hydroxylated monoclinic HfO2(-111), with 2.3 terminal OH and 2.3 bridging OH per nm², F atom (bonded to C, and to Hf of the surface) of intact adsorbed hexafluorobutadiene, coverage 0.76 per nm² | r2SCAN ΔSCF on r2SCAN+rVV10 geometries (remark: not checked against measurements; a bond of the surface opens) | ΔBE(F 1s) vs. F bonded to C at 1.31 Å in C₄F₆(g): -1.25 eV | initial-state part of the F 1s shift (relative to F bonded to C in gaseous C4F6, 1.31 Å from its heavy neighbour): 0.08 eV | final-state (screening) part of the F 1s shift (relative to F bonded to C in gaseous C4F6, 1.31 Å from its heavy neighbour): -1.33 eV
clean α-Al₂O₃(0001), F atom (bonded to C; one of 7 alike) of intact adsorbed octafluorocyclobutane, surface coverage 0.73 nm⁻² | HSE06 ΔSCF on r2SCAN+rVV10 geometries (remark: not checked against measurements; less sure, as electrons probably drifted into a level that the hole pulls down) | F 1s XPS chemical shift referenced to the F atom bonded to C in the free C₄F₈ molecule: -0.04 eV